First-principles data

| compound | symmetry | case | functional | remark | result | experiment |
|---|---|---|---|---|---|---|
| rhombohedral ZnK₂Cs₂P₂ | R3̄m | (112̄0) plane strained biaxially by +0.75% | r²SCAN | - | cell length c 25.98 Å; density 2.859 g/cm^3; average distance from each atom to its closest neighbor 2.891 Å; smallest first-neighbour distance of phosphorus 2.203 Å; longest P–neighbour distance in the first coordination sphere 2.203 Å; (112̄0) out-of-plane strain -0.492 % | - |
| tetragonal Ag₂Hf | P4/nmm | external pressure of 7.5 GPa | r²SCAN | - | volumetric strain -5.776 % | - |
| rhombohedral PbK₂GeBr₆ | R3 | - | MS-B86bl | - | volume 40.9 A^3/atom | - |
| tetragonal ordered In₀.₄Ga₀.₂Al₀.₄Sb | I4̄m2 | - | PBEsol | - | volume 31.1 A^3/atom | - |
| tetragonal Ru₂YP₂ | I4/mmm | - | PBEsol | without LO-TO splitting | maximum zone-center phonon frequency (no LO-TO splitting) 434 cm⁻¹ | - |
| orthorhombic PtK₂Se₂ | Immm | - | r²SCAN | - | longest K–neighbour distance in the first coordination sphere 4.268 Å | - |
| trigonal Rb₂FrBr₃ | P3̄m1 | - | PBEsol | - | static εr 5.6 | - |
| rhombohedral Sn₂ScLiO₆ | R3 | - | SevenNet-0+D3(BJ) (machine-learned potential) | without LO-TO splitting | maximum zone-center phonon frequency (no LO-TO splitting) 667 cm⁻¹ | - |
| SnSi5C6 | P31m | - | mBEEF | - | direction-averaged hole mass mh (harmonic mean) 0.645 m₀ | - |
| triclinic ScSnRbF₆ | P1 | - | PBEsol | - | lowest ω_opt(Γ) (< 0 if imaginary) 22.21 cm⁻¹; ε∞ (isotropic average) 2.526; direction-averaged n(0) 1.589 | - |
| tetragonal ordered Hg₀.₂Zn₀.₈S | I4̄ | - | r2SCAN+SOC | - | volume 20.6 A^3/atom | - |
| monoclinic Zn₆Te₅S | Cm | +2% biaxial strain parallel to (001), zero out-of-plane strain | rVV10 | without LO-TO splitting | maximum zone-center phonon frequency (no LO-TO splitting) 238 cm⁻¹ | - |
| Pt2SSe2Te | P3m1 | - | r2SCAN+rVV10 | - | calculated bandgap energy 0.00 eV | - |
| monoclinic GaLi₅O₄ | P2/m | - | WC | - | calculated bandgap energy 3.59 eV | - |
| HgZnSeTe | R3m | - | BEEF-vdW | - | formation energy from the elements -0.29 eV atom⁻¹ | - |
| CsPb2F5 | I4/mmm | - | WC | - | formation energy from the elements -2.52 eV atom⁻¹ | - |
| CsCl-type FeV | - | - | PET-OMat-S (machine-learned potential) | - | highest Gamma-point phonon wavenumber of the calculated cell 296.2 cm⁻¹ | - |
| TiZr4 | R-3m | - | LDA | - | near-Fermi-level density of states (DOS, window half-width ≈ 0.2 eV) 1.716 states/eV per atom | - |
| rhombohedral Co₃CrTa₂ | R3̄m | - | HSE06 | - | θD^el 460.6 K | - |
| zinc blende ZnO | - | uniaxially strained by +1.5% along [001] | HSE06 | - | calculated min. direct gap 2.197 eV | unstrained ZnO (zinc blende, F-43m): band gap = 3.27 eV |
| monoclinic PbSnGe₄ | Cm | - | SOGGA | - | volume 26.9 A^3/atom | - |
| BaSr3S4 | Cmmm | - | PBEsol | doubtful | electron band mass 0.41 m₀ | - |
| Sc3SiO | Pm-3m | - | r²SCAN | - | volume 15.9 A^3/atom | - |
| trigonal SnGe₂STe₂ | P3m1 | - | PET-OMAD-S (machine-learned potential) | - | bulk modulus B0 40 GPa | - |
| P2OS2 | Cmc21 | - | rVV10 | without LO-TO splitting | maximum zone-center phonon frequency (no LO-TO splitting) 1086 cm⁻¹ | - |
| rhombohedral ScYCS | R3m | - | PET-OMat-S (machine-learned potential) | - | lowest ω_opt(Γ) (< 0 if imaginary) 160.6 cm⁻¹ | - |
| Sb4S3SeTe2 | R3m | +3.6% shear strain between [11-20] and [1-100] | PET-MAD-S 1.6+D3(BJ) (machine-learned potential) | without LO-TO splitting | maximum zone-center phonon frequency (no LO-TO splitting) 266 cm⁻¹ | - |
| SnPbHgO2Cl2 | Cm | - | PBEsol | - | static εr 28.2 | - |
| orthorhombic Cd₂BeO₃ | Imm2 | (001) plane strained biaxially by -2.4% | HSE06 | without LO-TO splitting | maximum zone-center phonon frequency (no LO-TO splitting) 776 cm⁻¹ | - |
| trigonal Hf₃S₄Se₂ | P3m1 | - | PBEsol+SOC | - | direction-averaged hole mass mh (harmonic mean) 0.270 m₀ | - |
| monoclinic Sn₂BaS₃ | C2/c | - | DD-RSH-CAM | - | calculated min. direct gap 2.492 eV | - |
| tetragonal Zn₂AgBO₄ | I4̄2m | - | SevenNet-0 (machine-learned potential) | - | formation energy from the elements -1.48 eV atom⁻¹ | - |